Simulation summary

Crystal  Space group  System  Method  Result
PSe  C2/m, No. 12  T = 300 K  r2SCAN+rVV10  median group speed of heat-carrying modes in the direction of best heat conduction 2.4 km s⁻¹; κ-weighted median phonon lifetime for transport along the most conductive direction 7.3 ps
MnAsSe$_4$  C2/m, No. 12  T = 600 K  r2SCAN+rVV10  median group speed of heat-carrying modes in the direction of best heat conduction 2.1 km s⁻¹; κ-weighted median phonon lifetime for transport along the most conductive direction 7.6 ps
NiPS3  R-3  at 600 K  r2SCAN+rVV10  median speed of heat-carrying phonons along the lowest-κ direction 2.2 km s⁻¹; median lifetime of the phonons responsible for heat conduction along the hardest heat-flow direction 22 ps
Al$_5$O$_3$N$_3$  Pmm2, No. 25  T = 300 K  r2SCAN  median group speed of heat-carrying modes in the direction of best heat conduction 4.6 km s⁻¹; κ-weighted median phonon lifetime for transport along the most conductive direction 20 ps
CuYBaTe$_3$  Cmcm, No. 63  T = 300 K  r2SCAN+rVV10  median speed of heat-carrying phonons along the lowest-κ direction 1.5 km s⁻¹; median lifetime of the phonons responsible for heat conduction along the hardest heat-flow direction 21 ps
AgZnIrF6  P-31c  at 300 K  r2SCAN  median group speed of heat-carrying modes in the direction of best heat conduction 1.3 km s⁻¹; κ-weighted median phonon lifetime for transport along the most conductive direction 4.7 ps
V2SiO5  Fddd  at 600 K  r2SCAN+U  median group speed of heat-carrying modes in the direction of best heat conduction 3.3 km s⁻¹; κ-weighted median phonon lifetime for transport along the most conductive direction 1.7 ps
CaRuO$_3$ (calcium ruthenium trioxide)  Cmcm, No. 63  T = 600 K  r2SCAN  median speed of heat-carrying phonons along the lowest-κ direction 2.7 km s⁻¹; median lifetime of the phonons responsible for heat conduction along the hardest heat-flow direction 5.7 ps